We ran HSE06 on a Si dangling bond (backed by three Si, a model of the Pb1 centre) near the interface of Si(001) under nitrided SiO₂ (0.6 Å on the silicon side of interface no. 2) (remark: one site in one model; one charge is only metastable; this method failed its lab check) and found that its transition level above valence band of Si (+1/0) is -0.12 eV.